Simulation summary

Q: What does r2SCAN give for Hf5Zr3Pt2Cu2 in Cm (at 4.5 GPa)?
A: The first-shell Cu bond distance (max.) is 3.229 Å and the volume change is -3.006 %.

Q: What does MS1 give for tetragonal Y4Na4Ba in #139 (remark: doubtful: it includes the strain energy of another functional's geometry)?
A: The E_f is 0.4 eV atom⁻¹.

Q: What does r2SCAN+rVV10 give for monoclinic Nb2FeS6 in #8 (under uniaxial strain of +1.6% in the [010] direction) (remark: doubtful)?
A: The average electron effective mass is 0.53 mₑ.

Q: What does rev-vdW-DF2 give for monoclinic Ge3Se4 in #12?
A: The D(E) averaged from about 0.2 eV below to about 0.2 eV above E_F is 0.372 states/eV per atom.

Task: estimate the BLYP+D3(BJ) result for tetragonal SnMg2S4 in #121.
Answer: average electron effective mass 0.34 mₑ

Q: What does AM05 give for Ru3CoPtNi in P4mm (on the lattice of Fe3CoPtNi)?
A: The D(E) averaged from about 0.2 eV below to about 0.2 eV above E_F is 1.213 states/eV per atom, the degree of spin polarisation around E_F is -6.97 % and the largest single-site spin moment (m_max) is 0.924 Bohr magnetons.

Task: estimate the GAM result for TiTaSi in I4/mmm.
Answer: D(E) averaged from about 0.2 eV below to about 0.2 eV above E_F 0.455 states/eV per atom

Task: estimate the HSE06+D3(BJ) result for trigonal ZrNb2SeTe5 in #156.
Answer: D(E) averaged from about 0.2 eV below to about 0.2 eV above E_F 0.440 states/eV per atom

Task: estimate the PET-MAD-S 1.6 (machine-learned potential) result for monoclinic ordered GeSe0.25Te0.75 in #8.
Answer: E_f -0.1 eV atom⁻¹

Q: What does PET-OMat-S+D3(BJ) (machine-learned potential) give for Cu2Al2SSe3 in P1?
A: The incompressibility is 76 GPa.

Q: What does v2-sregTM give for Fe4MnGa5 in P4/mmm?
A: The net spin moment is 0.4 μB/atom.

Q: What does r2SCAN give for hexagonal BiAgCa in #186 (at p = 6 GPa)?
A: The volume change is -9.412 %.

Task: estimate the HSE06 result for NbIr2Co in Cmcm.
Answer: D(E) averaged from about 0.2 eV below to about 0.2 eV above E_F 0.302 states/eV per atom

Task: estimate the r2SCAN result for rhombohedral PdCo in #166 (at p = 10 GPa).
Answer: atomic volume 13 A^3/atom

Task: estimate the r2SCAN result for CsCrO2 in Fd-3m.
Answer: density 4.636 g/cm³, ⟨d_NN⟩ 2.270 Å, a-axis lattice constant 8.534 Å and mean distance between the chromium site and the 4 closest atoms 1.848 Å

Q: What does SevenNet-l3i5 (machine-learned potential) give for tetragonal RhPd2Fe in #119?
A: The minimum optical phonon frequency ω_min at the Γ point (imaginary modes negative) is -44.16 1/cm.

Task: estimate the WC result for PbH3BrClF in Pnma (at 1 GPa).
Answer: direction-averaged hole mass m_h (harmonic mean) 2.365 mₑ

Task: estimate the PET-OMat-S (machine-learned potential) result for Nb3Mn5Co3Ga in P3m1.
Answer: E_f -0.2 eV atom⁻¹

Q: What does MVS give for hexagonal GaBr2I in #194?
A: The average electron effective mass is 0.77 mₑ.

Q: What does SevenNet-0+D3(BJ) (machine-learned potential) give for rhombohedral AlGa6P6As in #160 (at p = 1 GPa)?
A: The atomic volume is 20 A^3/atom.

Q: What does r2SCAN give for monoclinic Al2Cu3Ti3Ni2 in #6?
A: The E_f is -0.2 eV atom⁻¹.

Task: estimate the PBEsol result for orthorhombic RuPuB4 in #65 (remark: not the ground state).
Answer: a-axis lattice constant 7.318 Å, b-axis length 9.371 Å, lattice parameter c 3.471 Å, density 10.84 g/cm³, ⟨d_NN⟩ 1.980 Å and minimum distance from B to its nearest neighbors 1.733 Å

Task: estimate the PBEsol result for trigonal Sn4Cu3Au in #164 (under uniaxial strain of -1% in the [11-20] direction).
Answer: atomic volume 19 A^3/atom

Q: What does PBEsol give for rhombohedral AlBiO3 in #161 (under uniaxial strain of +2.4% in the [11-20] direction) (remark: doubtful)?
A: The direction-averaged hole mass m_h (harmonic mean) is 1.427 mₑ.